First-principles data

Q: What does PBEsol give for Ni5Ru3Si12 [C222] (remark: doubtful: the cell and its end members may not have kept one structure)?
A: The energy of mixing from Ru2Si3 and Ni2Si3 in the P-4c2 structure is 72.33 meV/atom.

Q: What does PBEsol give for Ni<sub>7</sub>RuSi<sub>12</sub> [C222, orthorhombic] (remark: doubtful: the cell and its end members may not have kept one structure)?
A: The energy of mixing from Ru2Si3 and Ni2Si3 in the P-4c2 structure is 29.39 meV/atom.